Simulation summary

A15 Mo₃Ir, [111] axis strained by +2%, remaining dimensions unchanged by HSE06 → density of states within about 0.2 eV of the Fermi energy 0.839 states/eV per atom, total energy per atom referenced to zero strain 7.950 meV per atom, uniaxial stress σ (positive in tension) 8.156 GPa
RbBrCl2 [R-3m] by PBEsol → CBM effective mass 0.97 m_e
Ca2 Ga1 Ir1 Ru1 Si1 [Pmm2] by PET-MAD-S 1.6 (machine-learned potential) → highest zone-center phonon frequency of the computed cell 393.3 cm^-1, mixing energy relative to Ca₂Ir₂GaSi and Ca₂Ru₂GaSi in the P4mm structure -14.70 meV per atom
B2 In1 Nb4 P1 [P-6m2] by PBEsol → ΔH_f -0.68 eV/atom
Na1 S2 Sc1 [P-3m1] by PET-OMat-S (machine-learned potential) (remark: without LO-TO splitting) → highest optical phonon frequency at Γ 347 cm^-1
B1 C1 Na1 [P6₃/mmc], under biaxial strain of +3% in the (0001) plane, other dimensions fixed by PBEsol (remark: doubtful) → static dielectric constant ε_0 12.6
Ir2 Sn2 Zn1 [P-3m1] by MS0 → mean atomic volume 17.7 Å³ per atom
Cl8 Pb1 Sn3 [Cm] by SevenNet-l3i5 (machine-learned potential) → highest zone-center phonon frequency of the computed cell 212.6 cm^-1, mixing energy relative to PbCl₂ and SnCl₂ in the P21/m structure 0.872 meV per atom